Simulation summary

formula & space group & system & method & remark & result & observed \\
\hline
ordered AlAs0.5Sb0.5 & No. 122 & (001) biaxial strain, ε = -1.2% & HSE06 hybrid DFT & - & calculated Eg^dir 1.936 eV & - \\
Nb2PdS4SeTe & No. 8 & - & rVV10 & - & compression modulus 40 GPa & - \\
CrCuO2 & No. 63 & uniaxial strain ∥ [100]: +1.5% & DFT (PBEsol) & - & a-axis lattice constant 3.002 Å; lattice parameter b 4.911 Å; lattice parameter c 11.45 Å; density ρ 5.805 g/cc; mean NN distance 1.867 Å; shortest Cu–neighbor distance in the first coordination shell 1.833 Å & - \\
Sc2GeSe4 & C2/m & - & DFT (PBEsol) & doubtful & static dielectric constant ε0 45 & - \\
Ni3O5Se & No. 146 & - & r2SCAN+rVV10 & doubtful: the run may have ended in a false, metastable or unconverged electronic or spin state & maximum atom-resolved spin moment 0.550 Bohr magnetons & - \\
AlNaSe2 & No. 140 & - & HSE06 hybrid DFT & - & calculated Eg^dir 3.648 eV & - \\
BaO & P42/mnm & - & DFT (PBEsol) & - & calculated Eg^dir 1.845 eV & BaO (NaCl type, Fm-3m): smallest direct gap = 3.98 eV (single crystal, 2 K, direct gap at X point) \\
Ba3CoN2O & No. 123 & - & HSE06 hybrid DFT & - & lowest q = 0 optical phonon frequency ν_opt (minus sign if imaginary) 23.46 cm⁻¹ & - \\